First-principles data

With PET-OMAD-S (machine-learned potential), we obtain for Ca2CdAl7 (space group P4mm) (remark: without LO-TO splitting) a highest zone-center phonon of 391 cm⁻¹.